Simulation summary

compound & space group & case & method & work function [eV] \\
\hline
AgLuSb2 & P4/nmm, No. 129 & (104) surface plane & r²SCAN & 4.2 \\
Al12Na & I4/mmm, No. 139 & (110) surface plane & r²SCAN & 3.6 \\
B1 ThC & - & (100) surface plane & r²SCAN & 2.9 \\
Fe2Zr3Si3 & Cmcm, No. 63 & (010) surface plane & r²SCAN & 3.5 \\